Simulation summary

Q: What does DFT (r2SCAN) give for C substituting for Si at the coincidence interface of C54 TiSi₂(001) with bcc Ta(110) (substituting for Si 0.2 Å from the interface plane, one solute atom per 1.18 nm², matched at 6:15 surface cells, rotated by 10.7°, Ta strained by 1.6% and 0.2%, with a the shortest axis and c the longest) (remark: not checked against measurements; an idealized interface, with no sites tried inside the Ta; a lower, rearranged form isn't counted)?
A: The segregation energy from its most stable form, off the lattice sites beside an empty Si site, in bulk TiSi2 (negative if bound) is -2.20 eV.